{"compound": "BaAl2HfO6", "space_group": "P4/mmm, No. 123", "method": "GGA-PBEsol", "me* [m0]": 0.52}
{"compound": "Ba3Ti2SnO9", "space_group": "Amm2", "system": "+0.8% uniaxial strain along [001]", "method": "GGA-PBE", "me* [m0]": 2.58}
{"compound": "In2GaAl3P6", "space_group": "Cm", "method": "PW91", "remark": "doubtful", "me* [m0]": 0.35}
{"compound": "Ba2SnPbO6", "space_group": "I4/m, No. 87", "method": "GGA-PBEsol", "me* [m0]": 0.33}
{"compound": "In2SeS", "system": "isolated sheet", "method": "PBE+D4", "me* [m0]": 0.22}
{"compound": "CdZnSc4O8", "space_group": "F-43m, No. 216", "system": "on the lattice of CdZnIn4O8", "method": "optB88-vdW", "me* [m0]": 0.35}
{"compound": "Na2WO4", "space_group": "Fd-3m, No. 227", "method": "GGA-PBEsol", "me* [m0]": 0.52}
{"compound": "CdZnTe2", "space_group": "P3m1, No. 156", "method": "r²SCAN", "me* [m0]": 0.11}
{"compound": "anatase-type ZrO2", "method": "r²SCAN", "me* [m0]": 0.65}
{"compound": "GeSi3", "space_group": "Pm, No. 6", "method": "GGA-PBE", "remark": "doubtful", "me* [m0]": 0.39}
{"compound": "half-Heusler LiZnP", "system": "-2% biaxial strain in the (001) plane", "method": "GGA-PBEsol", "me* [m0]": 0.31}
{"compound": "SiGeO4", "space_group": "F-43m, No. 216", "method": "GGA-PBE", "me* [m0]": 0.46}
{"compound": "SnPtS4", "space_group": "P-3m1, No. 164", "system": "+1% biaxial strain in the (0001) plane", "method": "DFT-LDA", "remark": "doubtful: the gap is so narrow that the bands may be inverted", "me* [m0]": 0.37}
{"compound": "GaIn6P7", "space_group": "R3m", "method": "GGA-PBE", "me* [m0]": 0.09}
{"compound": "Ga4TeSeS2", "space_group": "P3m1, No. 156", "method": "PBE+D3(BJ)", "me* [m0]": 0.14}
{"compound": "GeC2O6", "space_group": "C2, No. 5", "method": "GGA-PBEsol", "me* [m0]": 0.77}
{"compound": "InGaAlP3", "space_group": "P3m1", "method": "GGA-PBEsol", "me* [m0]": 0.13}
{"compound": "Li4AsH", "space_group": "I41/a, No. 88", "method": "PW91", "me* [m0]": 0.32}
{"compound": "Mg4GeSiO8", "space_group": "F-43m, No. 216", "method": "SCAN", "me* [m0]": 0.38}
{"compound": "rock-salt AgCl", "space_group": "Fm-3m", "method": "r2SCAN+D3(BJ)", "me* [m0]": 0.28, "expt.": "electron mass = 0.43 m_e"}
{"compound": "Ba4Ti3O10", "space_group": "Cmce, No. 64", "system": "+2.4% uniaxial strain along [010]", "method": "GGA-PBEsol", "me* [m0]": 0.65}
{"compound": "LaScTe3", "space_group": "P3m1, No. 156", "method": "LDA+SOC", "me* [m0]": 1.77}
{"compound": "TiSi2C3", "space_group": "P3m1", "system": "-1.5% biaxial strain in the (0001) plane", "method": "GGA-PBEsol", "me* [m0]": 0.64}
{"compound": "AlInGa2O6", "space_group": "R3, No. 146", "method": "GGA-PBEsol", "me* [m0]": 0.24}